Within DFT-r2SCAN, CuMnVO₄ (Cmcm) is found to have a strength of the strongest infrared line of 1374 km/mol per formula unit, a strength per volume of all the infrared lines of 62.06 km/mol per Å³, a share of the strongest infrared line in the strength of all of 28 % and a highest vibration at Γ, without the longitudinal shift of 810 cm⁻¹.

Within DFT-r2SCAN, the (111) surface plane of MnFeCo₂ (P4/mmm) is found to have a surface energy of 2.6 J/m2.

Within DFT-r2SCAN, chalcopyrite CuAlS₂ (temperature: 900, carriers: electrons, doping: 19) is found to have a longitudinal modulus, as AMSET was given it of 140 GPa.

Zr6C5 (C2/m) was studied in DFT-r2SCAN, where its width of the hyperbolic range of photon energy equals 0.00 eV, its chroma C* equals 1, its lightness L* equals 72, its redness a* equals -1, its yellowness b* equals 1 and its least plasma energy over polarisations equals 3.20 eV.